Calculated properties

| Compound | Space group | System | Method | Remark | Electron effective mass m* [m_0] |
|---|---|---|---|---|---|
| InAl3BP5 | Cm, monoclinic | - | vdW-DF | - | 0.46 |
| Mg4Be3S6Se | R3m, rhombohedral | - | r²SCAN | - | 0.42 |
| 3R-WS2 | - | +1.5% shear strain between [1-100] and [11-20] | LDA | doubtful | 0.55 |
| Mg2Cu4SiGeS6Se2 | Cm | - | WC | - | 0.20 |